Computed values

An O atom (neighbours Ga at 1.87 Å (which has 4 O), In at 2.09 Å (5 O), In at 2.21 Å (5 O), In at 2.54 Å (4 O); 2.4 Å from the defect) at an O vacancy (charge 0; the missing O was bonded to 2 In and 1 Ga; nearest metals Ga at 1.9 Å, In at 1.9 Å, In at 2.4 Å, Zn at 3.3 Å and Zn at 3.4 Å) in amorphous InGaZnO4 of low density (4.75 g/cm³) (1 eV broadening, energy scale calibrated to ZnO's measured peak) was studied in LAK with a full core hole on r²SCAN geometries (remark: such values missed their lab check; a learned potential made the glass; the structure isn't a minimum in HSE06), where its oxygen K-edge photoabsorption onset (defined by σ reaching 0.25 Mb) equals 531.70 eV, its O K-edge absorption centroid position in the 528–548 eV window equals 538.36 eV, its O K-edge NEXAFS peak position (1st of 2) equals 535.3 eV and its O K-edge XAS peak position (peak 2 of 2) equals 538.0 eV.